First-principles data

Hf/Ir(111) (single adatom, B step, triangular microfacet) was studied in transition-state theory on PBEsol with r²SCAN+rVV10's prefactor (remark: the same calculation in r2SCAN+rVV10 missed its lab check on barriers), where its ledge-diffusion hop rate per path along the step bottom at 25 °C equals 16 s⁻¹, its ledge-diffusion hop rate per path along the step bottom at 100 °C equals 2500 s⁻¹, its ledge-diffusion hop rate per path along the step bottom at 250 °C equals 810000 s⁻¹ and its ledge-diffusion hop rate per path along the step bottom at 400 °C equals 2e+07 s⁻¹.
gaseous HfCl2(OMe)2 (name: dichlorodimethoxohafnium) was studied in binary-encounter-Bethe (BEB) theory on G0W0 levels//ωB97X-D3(BJ) (remark: not checked against measurements), where its total electron impact ionisation cross-section at 100 eV equals 19.9 Å², its total electron impact ionisation cross-section at 200 eV equals 16.0 Å², its total electron impact ionisation cross-section at 500 eV equals 9.43 Å² and its total electron impact ionisation cross-section at 1000 eV equals 5.73 Å².
An Al atom (in C4H10AlO; bonded to O and C, and to 3 O of the surface) of the adsorbed product of the step O-H* + AlMe2(OiPr) → O-AlMe(OiPr)* + CH4 on hydroxylated α-Al2O3(0001), with 15.3 bridging OH per nm² (coverage 0.73 per nm²) was studied in r²SCAN ΔSCF on r²SCAN+rVV10 geometries (remark: not checked against measurements; the product may have lower forms), where its ΔBE(Al 2p3/2) vs. Al bonded to O and 2 C in AlMe2(OiPr) gas equals -1.90 eV, its initial-state part of the Al 2p3/2 shift (relative to Al bonded to O and 2 C in gaseous AlMe2(OiPr)) equals -0.91 eV and its core-hole screening contribution to the Al 2p3/2 shift relative to Al bonded to O and 2 C in gaseous dimethylaluminium isopropoxide equals -0.99 eV.
The O atom (of those within 4 Å) whose 1s level changes most at an O vacancy (charge 0) in non-crystalline In–Ga–Zn oxide with [In]:[Ga]:[Zn] = 2:1:3 was studied in LAK on r²SCAN geometries (remark: such values missed their lab check; a learned potential made the glass; some sites may ionize in a larger cell; some sites include a lasting rearrangement of the glass), where its size of the quadrupole coupling C_Q of ¹⁷O, mean over the 5 sites where it's bonded to 1 In, 1 Ga and 2 Zn equals 2.27 MHz.
Within HSE06 hybrid DFT, a near-interface V_O–F complex for Hf0.5Zr0.5O2/SiO2 on Si(001) (0.1 Å on the Hf0.5Zr0.5O2 side of interface 2, the first interface of SiO2 with Hf0.5Zr0.5O2) (remark: one site in one model) is found to have a net spin polarization N↑ − N↓ in charge state +1 of 0.00 μ_B, a nearest-neighbor distance of the F atom, to Zr, charge state +1 of 2.147 Å and a net atomic charge on the F atom from IAO population analysis, charge state +1 of -0.52 e.
Mo on Zn's site in wurtzite ZnO [P63mc] (charge +2, spin 1, about C3v symmetry, nucleus: O with 3 Zn at 2.03 Å and 1 Mo at 2.08 Å, 2.08 Å from the atom with the most spin) was studied in PBEsol on HSE06 geometries, where its ¹⁷O isotropic hyperfine coupling constant equals 0.78 MHz, its electron–nuclear dipolar coupling constant T for ¹⁷O (A∥ = A_iso + 2T) equals 2.91 MHz, its CQ(¹⁷O) equals -0.77 MHz and its Voronoi atomic spin population ρ equals 0.088 electrons.
Within PBEsol on r²SCAN geometries, V interstitial in a-Ta40W35Si25 (starting positions at the largest voids, after relaxation, mean over sites) (remark: the same calculation in r2SCAN missed its lab check; a learned potential made the glass; other atoms move most in some hops; the glass settled further at some sites; single hops understate the barrier to diffusion) is found to have an energy barrier of the most facile single hop of 1.24 eV and an insertion energy at the transition state of the easiest hop, with respect to bulk V of 1.73 eV.
The ligand transfer F* + SnCl4 → Cl* + SnFCl3, which hands Cl to a top Zr atom (originally bonded to 5 F and 3 O) on fluorinated monoclinic ZrO2(-111), with 18.0 F per nm² (1.33 nm² cell) was studied in HSE06-D3(BJ)//r²SCAN+rVV10 (remark: r2SCAN+rVV10 missed its lab check on barriers; a higher saddle may lie on the way; the saddle may be that of another motion; the starting site has a lower form; the surface is metastable, as it has a lower form), where its activation barrier relative to the adsorbed state equals 0.73 eV, its energy of the transition state relative to the isolated reactants equals 0.03 eV and its transition-state energy relative to the adsorbed products equals 0.05 eV.
Within HSE06 (partly with r²SCAN force constants) + T-matrix and Boltzmann transport, Zn-site Ag (Ag_Zn) in ZnInGaO4 [R3m, #160] (ordered structure, charge state +1, phonon-carrier scattering neglected, directionally averaged) (remark: the same calculation in r2SCAN missed its lab check on dopants that give free carriers; the defect's scattering is probably a little low; the real, disordered material conducts heat much less well) is found to have a number density of defects degrading the 300 K lattice thermal conductivity by 10% of 2e+19 cm^-3 and a number density of defects degrading the 300 K lattice thermal conductivity by 50% of 5.6e+20 cm^-3.
Within r2SCAN meta-GGA, an additional atom of rhenium in Pd2Si [P-62m, #189] (Pd-site kick-out, with the displaced Pd kept in the cell) is found to have a q_Bader(Re) of -0.36 e, a Re site moment, m(Re) of 0 μ_B, a V_rel of 19.3 Å3, a d_min(Re-Si) of 2.39 Å and a d_min(Re-Pd) of 2.87 Å.
A Ru atom (bonded to 4 O) of intact adsorbed RuO4 on Si0.5Ge0.5(100), with OH on each dimer's Si and H on its Ge, on alternate sides of the row (coverage 0.82 per nm²) was studied in r²SCAN ΔSCF on r²SCAN+rVV10 geometries (remark: its lab check passed, but had no case like this; one random arrangement of the alloy; its calibration, in a metal, may not carry over; at best metastable, as a reacted form is lower; a bond of the surface opens; less sure, as electrons probably drifted into a level that the hole pulls down; functionals disagree widely; less sure for a transition metal in a compound), where its Ru 3d5/2 BE (vs. E_vac of the adsorbate-free surface, one-point calibration to experiment) equals 288.69 eV.
The reaction Si-H + HCl → Si-Cl + H2 of one molecule with one Si-H bond in hydrogenated a-SiCN containing 21 atom % H (Si46N32C26H28 supercell) (one representative site: d(Si–H) = 1.49 Å, attacked Si neighbors 1 H + 1 N + 2 C, leaving H neighbors 1 Si) was studied in rev-vdW-DF2 on r²SCAN+rVV10 geometries (remark: the same calculation in r2SCAN+rVV10 missed its lab check on reaction energies; the glass is a bond-switching model; other bonds change too; this glass's gap and easiest reactions may be those of defects), where its energy of reaction (referenced to the free gas and pristine glass, with the byproduct desorbed to the gas phase, negative when favorable) equals -1.05 eV.